Cu2BeSiS4 in I-42m, tetragonal was studied in r2SCAN, where its rate of change of the top mode's frequency with pressure equals 6.7 cm-1/GPa, its Gruneisen parameter of the highest phonon mode equals 1.11, its lowest mode Grüneisen parameter γ_i, excluding modes below 50 cm-1 equals 0.19 and its volumetric elastic modulus equals 94 GPa.
When AgGaS2 (I-42d) is measured, the bulk modulus is 67 GPa (chalcopyrite). Within r2SCAN, tetragonal silver gallium sulfide is found to have a rate of change of the top mode's frequency with pressure of 7.9 cm-1/GPa, a Gruneisen parameter of the highest phonon mode of 1.50, a lowest mode Grüneisen parameter γ_i, excluding modes below 50 cm-1 of 0.47 and a volumetric elastic modulus of 68 GPa.
Within r2SCAN, Ca2AuN in Cmcm, orthorhombic is found to have a rate of change of the top mode's frequency with pressure of 7.5 cm-1/GPa, a Gruneisen parameter of the highest phonon mode of 1.04, a lowest mode Grüneisen parameter γ_i, excluding modes below 50 cm-1 of 0.14 and a volumetric elastic modulus of 65 GPa.
La5Ta2O12 in C2/m was studied in r2SCAN, where its rate of change of the top mode's frequency with pressure equals 4.4 cm-1/GPa, its Gruneisen parameter of the highest phonon mode equals 0.86, its lowest mode Grüneisen parameter γ_i, excluding modes below 50 cm-1 equals 0.3 and its volumetric elastic modulus equals 142 GPa.